Simulation summary

| compound | space group | system | theory | remark | result |
|---|---|---|---|---|---|
| Ca2AlCrF10 | P-1 | - | AM05 | - | maximum spin magnetic moment on a single atom 2.728 Bohr magnetons |
| CaAt2 | P-3m1 | +1% biaxial strain in the (0001) plane | HSE06+D3 | - | conduction-band effective mass 0.21 mₑ |
| MnFeCo6 | I4/mmm | - | BEEF-vdW | - | mean density of states in a window of roughly ±0.4 eV centred on EF 1.407 states/eV per atom; DOS spin polarization near EF -18.75 %; maximum spin magnetic moment on a single atom 2.043 Bohr magnetons |
| In3PAs2 | I-4m2 | - | GGA-PBEsol | without LO-TO splitting | highest-frequency Γ mode without LO–TO splitting 298 cm^-1 |
| ordered AlSe0.5S0.5 | Cm | - | r2SCAN+D3(BJ) | doubtful | mean atomic volume 24 Å³ per atom |
| CrRh6Ag | P4/mmm | - | GGA-PBEsol | - | isotropic aggregate VS 3.359 km/s; elastic-constant Debye temperature TD 466.9 K |
| ZrMo2O8 | C2/m | - | r2SCAN+D3(BJ) | - | minimum first-shell distance around O 1.717 Å; distance from oxygen to the furthest atom in its first coordination sphere 1.795 Å |
| Cr6FePt5 | Immm | - | GGA-PBEsol | doubtful | mean atomic volume 13 Å³ per atom |
| Ag3Cu4 | I4/mmm | -2% biaxial strain in the (001) plane | r²SCAN | - | lattice parameter a 2.823 Å; lattice constant c 24.52 Å; theoretical density 9.823 g cm⁻³; average nearest-neighbor distance 2.586 Å; minimum first-shell distance around Ag 2.698 Å; distance from silver to the furthest atom in its first coordination sphere 3.272 Å |
| ordered PbSe0.5S0.5 | P4/mmm | -0.75% biaxial strain in the (001) plane | GGA-PBEsol | - | mean atomic volume 27 Å³ per atom |
| HfRu3Si4 | Pm | - | r²SCAN | - | mean density of states in a window of roughly ±0.2 eV centred on EF 0.231 states/eV per atom |
| LuAuSSe | C2/m | - | GGA-PBEsol | - | theoretical density 8.810 g cm⁻³; average nearest-neighbor distance 2.545 Å; lattice parameter a 14.46 Å; lattice constant b 4.014 Å; lattice constant c 6.870 Å; β (conventional cell) 114.1 deg |
| ordered Ba0.5Ca0.5Te | P4/mmm | - | HSE | - | formation energy per atom -1.9 eV atom⁻¹ |
| SrLi2Pt | Cmcm | - | HSE | - | formation energy per atom -0.5 eV atom⁻¹ |
| Ir2NiSi2 | P3m1 | - | r²SCAN | - | mean density of states in a window of roughly ±0.2 eV centred on EF 0.671 states/eV per atom |
| MnRu2Ga | R-3m | -1.5% biaxial strain in the (10-10) plane | r²SCAN | - | mean atomic volume 13 Å³ per atom |